Nb2MnVPt4 (Cmmm) by HISS → magnetic moment 0.58 Bohr magnetons per atom
Hf3TaN4 (P4/mmm), cell parameters taken from Hf3ZrN4 by HSE06 → calculated bandgap energy 0.00 eV
antiperovskite Ba3SnO (Pm-3m) by r2SCAN → min. optical phonon freq. at Γ (imag. as negative) 45.01 cm⁻¹
SnHg2ZnTe4 (P3m1) by r²SCAN0 (remark: doubtful) → calculated bandgap energy 1.33 eV
Ba2Ga3Si (P6/mmm) by PBEsol → min. optical phonon freq. at Γ (imag. as negative) 62.16 cm⁻¹
Y2ScInN4 (Cmmm), -3% uniaxial deformation along [010], cell otherwise fixed by TASK → calculated bandgap energy 1.67 eV
AlVO4 (F-43m), ε_biax = +2% in the (001) plane by CHGNet 0.3.0 (machine-learned potential) (remark: without LO-TO splitting) → ω_max(Γ) 962 cm⁻¹
InAl3O6 (R-3) by PBEsol (remark: without LO-TO splitting) → ω_max(Γ) 707 cm⁻¹